{"formula": "individual Al adatom at the Ru(0001) B-step with triangular microfacets", "xc": "transition-state theory on RPBE with PBEsol's prefactor", "remark": "the same calculation in r2SCAN+rVV10 missed its lab check on barriers", "terrace diffusion hop rate per path at 25 °C [s⁻¹]": 2.6e+09, "terrace diffusion hop rate per path at 100 °C [s⁻¹]": 1.1e+10, "terrace diffusion hop rate per path at 250 °C [s⁻¹]": 5.9e+10, "terrace diffusion hop rate per path at 400 °C [s⁻¹]": 1.5e+11}
{"formula": "single Al adatom at an In-substituted A-type step of Al(111), with every second edge atom replaced by In", "xc": "transition-state theory on PBEsol with r2SCAN+rVV10's prefactor", "remark": "the same calculation in r2SCAN+rVV10 missed its lab check on barriers; the adatom is metastable, as it's lower once it enters or rearranges the surface; the added element's arrangement is assumed; only a scale, as the barrier is under 3 kT", "terrace diffusion hop rate per path at 25 °C [s⁻¹]": 5.7e+11, "terrace diffusion hop rate per path at 100 °C [s⁻¹]": 8.2e+11, "terrace diffusion hop rate per path at 250 °C [s⁻¹]": 1.2e+12, "terrace diffusion hop rate per path at 400 °C [s⁻¹]": 1.6e+12}
{"formula": "Zn monomer at an A step (square microfacet) on Cu(111)", "xc": "transition-state theory on PBEsol with r2SCAN+rVV10's prefactor", "remark": "the same calculation in r2SCAN+rVV10 missed its lab check on barriers; only a scale, as the barrier is under 3 kT", "terrace diffusion hop rate per path at 25 °C [s⁻¹]": 1.9e+11, "terrace diffusion hop rate per path at 100 °C [s⁻¹]": 2.9e+11, "terrace diffusion hop rate per path at 250 °C [s⁻¹]": 4.7e+11, "terrace diffusion hop rate per path at 400 °C [s⁻¹]": 6.1e+11}
{"formula": "single Mn atom adsorbed at a close-packed step of Ni(100)", "xc": "transition-state theory on r2SCAN+rVV10 with RPBE's prefactor", "remark": "this method missed its lab check on barriers", "terrace diffusion hop rate per path at 25 °C [s⁻¹]": 14000, "terrace diffusion hop rate per path at 100 °C [s⁻¹]": 660000, "terrace diffusion hop rate per path at 250 °C [s⁻¹]": 5.4e+07, "terrace diffusion hop rate per path at 400 °C [s⁻¹]": 6.3e+08}
{"formula": "a single Rh adatom at a B step (with a triangular microfacet) of Ir(111)", "xc": "transition-state theory on r2SCAN+rVV10", "remark": "this method missed its lab check on barriers; the program warned about an electronic state", "terrace diffusion hop rate per path at 25 °C [s⁻¹]": 2e+08, "terrace diffusion hop rate per path at 100 °C [s⁻¹]": 1.3e+09, "terrace diffusion hop rate per path at 250 °C [s⁻¹]": 1.1e+10, "terrace diffusion hop rate per path at 400 °C [s⁻¹]": 3.5e+10}
{"formula": "Ag monomer at an A step (square microfacet) on Hf(0001)", "xc": "transition-state theory on PBEsol", "remark": "the same calculation in r2SCAN+rVV10 missed its lab check on barriers", "terrace diffusion hop rate per path at 25 °C [s⁻¹]": 7.4e+09, "terrace diffusion hop rate per path at 100 °C [s⁻¹]": 2.1e+10}